{"formula": "fcc Co", "case": "(001) facet, 8.8-Å-thick slab", "xc": "PBEsol", "average nearest-neighbour interatomic distance [Å]": 2.415, "z_max − z_min of the slab's atomic positions [Å]": 6.831, "minimum distance between any two atoms [Å]": 2.406}
{"formula": "ordered Sn₀.₂₅Ge₀.₇₅Te", "sg": "Cm, no. 8", "case": "(010) facet, 6.3-Å-thick slab", "xc": "PBEsol", "average nearest-neighbour interatomic distance [Å]": 2.711, "z_max − z_min of the slab's atomic positions [Å]": 4.287, "minimum distance between any two atoms [Å]": 2.563}
{"formula": "IrTe₂", "sg": "P3̄m1, no. 164", "case": "(101̄0) facet, 10.2-Å-thick slab", "xc": "PBE", "average nearest-neighbour interatomic distance [Å]": 2.612, "z_max − z_min of the slab's atomic positions [Å]": 8.662, "minimum distance between any two atoms [Å]": 2.575}
{"formula": "Al2GaAs3", "sg": "Imm2", "case": "(010) surface, 12.2 Å film", "xc": "r2SCAN", "average nearest-neighbour interatomic distance [Å]": 2.439, "z_max − z_min of the slab's atomic positions [Å]": 10.51, "minimum distance between any two atoms [Å]": 2.420}
{"formula": "Ir₃Nb", "case": "film, in (111) orientation,, roughly 9 Å in thickness, outermost Ir sites occupied by Co", "xc": "PBE", "average nearest-neighbour interatomic distance [Å]": 2.563, "thickness between the outermost atoms [Å]": 6.474}
{"formula": "half-Heusler SnInLi", "sg": "F4̄3m, no. 216", "case": "(110) facet, 11.8-Å-thick slab", "xc": "PBEsol", "average nearest-neighbour interatomic distance [Å]": 2.874, "z_max − z_min of the slab's atomic positions [Å]": 10.07, "minimum distance between any two atoms [Å]": 2.844}
{"formula": "Cu2GeSe4", "sg": "I-42m", "case": "(101) surface, 4.8 Å film", "xc": "PBEsol", "average nearest-neighbour interatomic distance [Å]": 2.290, "z_max − z_min of the slab's atomic positions [Å]": 3.783, "minimum distance between any two atoms [Å]": 2.270}
{"formula": "SnHfSr₂O₆", "sg": "I4/m, no. 87", "case": "(100) facet, 11.5-Å-thick slab", "xc": "PBE", "average nearest-neighbour interatomic distance [Å]": 2.136, "z_max − z_min of the slab's atomic positions [Å]": 10.80, "minimum distance between any two atoms [Å]": 1.937}
{"formula": "HgNi₂Si", "sg": "P4/mmm, no. 123", "case": "(110) facet, 4.0-Å-thick slab", "xc": "PBE", "average nearest-neighbour interatomic distance [Å]": 2.469, "z_max − z_min of the slab's atomic positions [Å]": 2.382, "minimum distance between any two atoms [Å]": 2.325}
{"formula": "EuGe₂", "sg": "P6/mmm, no. 191", "case": "(112̄0) facet, 11.0-Å-thick slab", "xc": "PBE", "average nearest-neighbour interatomic distance [Å]": 2.750, "z_max − z_min of the slab's atomic positions [Å]": 8.737, "minimum distance between any two atoms [Å]": 2.497}
{"formula": "TiIrSi2", "sg": "Pmn21", "case": "(100) surface, 3.9 Å film", "xc": "PBE", "average nearest-neighbour interatomic distance [Å]": 2.459, "z_max − z_min of the slab's atomic positions [Å]": 2.312, "minimum distance between any two atoms [Å]": 2.424}
{"formula": "CoB", "case": "film, in (010) orientation,, roughly 11 Å in thickness, outermost B sites occupied by Al", "xc": "PBEsol", "average nearest-neighbour interatomic distance [Å]": 2.055, "thickness between the outermost atoms [Å]": 11.14, "distance from a substituted site to the nearest host atom in the film [Å]": 2.309}
{"formula": "Bi3SbSeTe5", "sg": "Cm", "case": "sheet, 1 layer", "xc": "PBE+D3(BJ)", "average nearest-neighbour interatomic distance [Å]": 2.995, "thickness between the outermost atoms [Å]": 7.628, "cell parameter a [Å]": 4.284, "length of lattice vector b [Å]": 7.424}
{"formula": "Al₄TeSeSO", "case": "ultrathin sheet", "xc": "r2SCAN", "average nearest-neighbour interatomic distance [Å]": 2.194, "thickness between the outermost atoms [Å]": 5.162, "cell parameter a [Å]": 3.595, "length of lattice vector b [Å]": 6.120, "mean interatomic distance between sulfur and its 3 nearest neighbouring atoms [Å]": 2.293, "mean interatomic distance between oxygen and its 3 nearest neighbouring atoms [Å]": 1.935}
{"formula": "Ag₂Au", "sg": "P3̄m1, no. 164", "case": "(101̄1) facet, 9.6-Å-thick slab", "xc": "PBE", "average nearest-neighbour interatomic distance [Å]": 2.896, "z_max − z_min of the slab's atomic positions [Å]": 7.202, "minimum distance between any two atoms [Å]": 2.867}
{"formula": "NiPtGeSi", "sg": "Pmn2₁, no. 31", "case": "(100) facet, 5.2-Å-thick slab", "xc": "PBEsol", "average nearest-neighbour interatomic distance [Å]": 2.319, "z_max − z_min of the slab's atomic positions [Å]": 3.558, "minimum distance between any two atoms [Å]": 2.231}
{"formula": "alpha-quartz GeO2", "sg": "P3121", "case": "(0001) surface, 5.6 Å film", "xc": "LDA", "remark": "doubtful", "average nearest-neighbour interatomic distance [Å]": 1.694, "z_max − z_min of the slab's atomic positions [Å]": 4.495, "minimum distance between any two atoms [Å]": 1.629}
{"formula": "half-Heusler PbAuY", "case": "(110) facet, 9.5-Å-thick slab", "xc": "PBEsol", "average nearest-neighbour interatomic distance [Å]": 2.866, "z_max − z_min of the slab's atomic positions [Å]": 7.743, "minimum distance between any two atoms [Å]": 2.785}
{"formula": "Bi3AsSe6", "sg": "Cm", "case": "sheet, 1 layer", "xc": "PBE+D3(BJ)", "average nearest-neighbour interatomic distance [Å]": 2.780, "thickness between the outermost atoms [Å]": 6.989, "cell parameter a [Å]": 4.026, "length of lattice vector b [Å]": 7.017}
{"formula": "Mo", "case": "(001) facet, 4.7-Å-thick slab", "xc": "PBE", "average nearest-neighbour interatomic distance [Å]": 2.672, "z_max − z_min of the slab's atomic positions [Å]": 2.926, "minimum distance between any two atoms [Å]": 2.672}
{"formula": "Cu₅Pd", "sg": "C2/m, no. 12", "case": "(100) facet, 19.0-Å-thick slab", "xc": "PBE", "average nearest-neighbour interatomic distance [Å]": 2.560, "z_max − z_min of the slab's atomic positions [Å]": 17.00, "minimum distance between any two atoms [Å]": 2.519}
{"formula": "Zn3SSeTe", "sg": "Cm", "case": "(010) surface, 4.1 Å film", "xc": "PBE", "average nearest-neighbour interatomic distance [Å]": 2.357, "z_max − z_min of the slab's atomic positions [Å]": 3.022, "minimum distance between any two atoms [Å]": 2.271}
{"formula": "Zr₂HfN₃", "sg": "I4/mmm, no. 139", "case": "(001) facet, 20.6-Å-thick slab", "xc": "PBE", "average nearest-neighbour interatomic distance [Å]": 2.251, "z_max − z_min of the slab's atomic positions [Å]": 18.37, "minimum distance between any two atoms [Å]": 2.177}
{"formula": "B₆N₃AsP₂", "sg": "P31m, no. 157", "case": "(101̄0) facet, 8.7-Å-thick slab", "xc": "LDA", "average nearest-neighbour interatomic distance [Å]": 1.623, "z_max − z_min of the slab's atomic positions [Å]": 8.066, "minimum distance between any two atoms [Å]": 1.438}